Crystal  Symmetry  Case  Functional  Result
BaF$_{5}$Sb  P4/nmm  -  hybrid DFT (HSE06)  computed band gap 6.2 eV
trigonal dititanium carbide  R$\bar{3}$m  spin-orbit: if heavy  DFT (r2SCAN)  logarithmic mean energy of the phonons that couple 28.4 meV; London penetration depth without defects in r2SCAN, with any correction for spin-orbit coupling 62 nm; coherence length without defects in r2SCAN, with any correction for spin-orbit coupling 680 nm; product of λ and the phonons' mean square energy in r2SCAN, with any correction for spin-orbit coupling 578 meV²